Computed values

1. LaLuO3 (P3m1): HSE06 magnetic moment per atom 0.0 μB per atom
2. NaBS2O8 (I-4): r2SCAN magnetic moment per atom 0.0 μB per atom
3. NiInCl3 (Pm-3m): r2SCAN+U+rVV10 magnetic moment per atom 0.0 μB per atom
4. Ca2NiMnO6 (R3): r2SCAN+U (remark: the magnetic order is undecided) magnetic moment per atom 0.3 μB per atom
5. Tl3CoCl5 (I4/mcm): PBE magnetic moment per atom 0.0 μB per atom
6. NbVC2 (R-3m): PBE magnetic moment per atom 0.0 μB per atom
7. CsTcBr3 (Pm-3m): r2SCAN+rVV10 magnetic moment per atom 0.0 μB per atom
8. FeB2 (P6/mmm): r2SCAN magnetic moment per atom 0.7 μB per atom